Simulation summary

bare Ru(0001), reaction [C6H5N]H* + HfCpCl3 → [C6H5N]Hf(C5H5)Cl2* + HCl (HfCpCl3 = trichloro(cyclopentadienyl)hafnium) at a full inhibitor layer of aniline (bound by aniline → C6H6N* + ½ H2; 1.9 per nm²), 1.57 nm² cell by r²SCAN+rVV10 (remark: not checked against measurements; other bonds change too) → overall reaction energy, separated reactants to separated products -1.04 eV
loss of one H atom from adsorbed BHCl2 to the Mo(111) surface, leaving BCl2* and H* by rev-vdW-DF2 (remark: not checked against measurements) → reaction energy for separately adsorbed reactants and products 0.39 eV
amorphous HfO2 with 6.7 OH/nm², reaction O-H* + HfCpCl3 → O-Hf(C5H5)Cl2* + HCl (HfCpCl3 = trichloro(cyclopentadienyl)hafnium), 1.19 nm² cell by r²SCAN+rVV10 (remark: not checked against measurements; one patch of a glass that a learned potential made) → overall reaction energy, separated reactants to separated products -1.07 eV
decomposition of chemisorbed or physisorbed CH3CH(CH3)NCH to surface-bound CH3CH(CH2)NCH and H on Al/Co-terminated CoAl(110) by r²SCAN+rVV10//rev-vdW-DF2 (remark: not checked against measurements; the slab's lower magnetic state isn't used) → reaction energy for separately adsorbed reactants and products -0.33 eV
amorphous SiO2 with 4.1 OH/nm², reaction O-[C5H13O2Si]* + MoO2Cl2 → O-MoOCl2(O[C5H13O2Si])* at a full inhibitor layer of trimethoxy(propyl)silane (bound by Si(nPr)(OMe)3 + H* → SiC5H13O2* + CH4O; 2.8 per nm²), less one molecule per cell,, 1.45 nm² cell by r²SCAN+rVV10 (remark: not checked against measurements; one patch of a glass that a learned potential made; the slab has a lower form) → ΔE, separated reactants → adsorbed products -0.26 eV
reaction RhCp(CO)2* → Rh(cyclo[CCHCHCHCH])(CO)2* + H* on Rh(211) by r²SCAN+rVV10//rev-vdW-DF2 (remark: this method puts whole depositions too far uphill; a bond is so stretched that an adsorbate may be little more than its pieces; the slab's lower magnetic state isn't used) → reaction energy for separately adsorbed reactants and products 0.08 eV
elementary step SiH3CH3* + * → CH3* + SiH3* on Si-terminated TiSi2(111) in the C54 phase by optB88-vdW//rev-vdW-DF2 (remark: not checked against measurements) → reaction energy for separately adsorbed reactants and products 0.14 eV